transition-state theory on HSE06-D3(BJ)//r2SCAN+rVV10 gives the reaction O-H* + Hf(NMe2)4 → O-Hf(NMe2)3* + HNMe2 (Hf(NMe2)4 = tetrakis(dimethylamido)hafnium) at a full inhibitor layer of benzotriazole (bound by benzotriazole + OH* → C6H4N3* + H2O; 2.1 per nm²), less one molecule per cell, on non-crystalline SiO2 with 4.1 surface OH groups per square nanometer (1.45 nm² supercell, gas pressure 10 Pa) (remark: not checked against measurements; one patch of a glass that a learned potential made; the reference layer relaxed to a lower form; the slab has a lower form; with estimated vibrations) a log10 of the net rate per site in s⁻¹ at 150 °C, for this reaction in the absence of competing ones of 1.8, a log10 of the net rate per site in s⁻¹ at 250 °C, for this reaction in the absence of competing ones of 0.7 and a log10 of the net rate per site in s⁻¹ at 350 °C, for this reaction in the absence of competing ones of 0.0.